Formula, Symmetry, Functional, Result, experimental value
ordered NaSe₀.₅S₀.₅, No. 186, DFT-PBEsol, ρ 2.821 g cm⁻³; average nearest-neighbor distance 2.608 Å; lattice parameter along the a axis 4.554 Å; lattice constant c 10.29 Å; mean nearest-neighbor distance d_NN(Se) 2.312 Å; mean nearest-neighbor distance d_NN(S) 2.312 Å, -
niobium tetratelluride (NbTe₄), No. 124, DFT-r2SCAN, ρ 6.631 g cm⁻³; average nearest-neighbor distance 2.900 Å; lattice parameter along the a axis 6.599 Å; lattice constant c 6.938 Å; mean separation ⟨d⟩ between niobium and its 8 closest neighbors 2.900 Å, "a = 6.499, c = 6.837 Å (tP10 subcell, subcell of the true structure)"